According to rigid-ion Morse (force field), a 2D slab of NiO (uniaxially strained in-plane by -1.2%, normal to a shortest lattice vector) has an elastic strain energy of -16.53 meV per atom and a 2D uniaxial stress σ (positive in tension) of 0.763 N/m.
At the PBEsol level, NbW2Ge3Si3 (No. 107) (+1% biaxial strain parallel to (100)) (remark: doubtful) shows an elastic strain energy of 2.766 meV per atom.